PdRu4Ti5 in P4/mmm, #123, (110) surface plane, 8.7 Å film by HSE06 -> work function 4.49 eV
Pt2RuNb in P4/mmm, #123 by MACE-MPA-0 (machine-learned potential) -> B_0 298 GPa
Cu2Ni in P-3m1, #164, (10-11) surface plane, 10.2 Å film by r²SCAN+rVV10 -> theoretical energy band gap 0.00 eV
VNiGe in Pnma, (001) surface, 3.5 Å film by HSE06 (remark: doubtful: it includes the strain energy of another functional's geometry) -> surface formation energy 1.89 J/m²